Calculated properties

transition-state theory on PBEsol with r2SCAN+rVV10's prefactor run on isolated Ag_ad on Al(111) (biaxial tension, ε = 1.5%) (remark: not checked against measurements; the prefactor is assumed, and may be tenfold off) finished: rate per path of exchange with a surface atom (25 °C) = 330 s⁻¹, rate per path of exchange with a surface atom (100 °C) = 29000 s⁻¹, rate per path of exchange with a surface atom (250 °C) = 4.6e+06 s⁻¹, rate per path of exchange with a surface atom (400 °C) = 7.8e+07 s⁻¹